DFT results

r2SCAN meta-GGA predicts that 4H-SiC (P63mc) with Mg on 2.78% of the Si sites (1.3×10²¹ cm⁻³) (periodic array of neutral dopants, site beside 4 C (quasi-cubic), at the undoped r2SCAN lattice, site symmetry 3m, no spin-orbit coupling) (remark: not checked against measurements; another form is close in energy, and other methods may prefer it) has a CBM shift upon doping, with host-core alignment of 0.060 eV, a CBM spectral weight of 98 %, a Mg share of the CB edge of 0.5 % and an Ec(minority spin) − Ec(majority spin) of 0.009 eV.
r2SCAN meta-GGA gives 4H-SiC (P63mc) with Mg on 6.25% of the Si sites (3.0×10²¹ cm⁻³) (periodic array of neutral dopants, site beside 4 C (quasi-cubic), at the undoped r2SCAN lattice, site symmetry 3m, no spin-orbit coupling) (remark: not checked against measurements; another form is close in energy, and other methods may prefer it) a CBM shift upon doping, with host-core alignment of 0.116 eV, a CBM spectral weight of 97 %, a Mg share of the CB edge of 0.9 % and an Ec(minority spin) − Ec(majority spin) of 0.019 eV.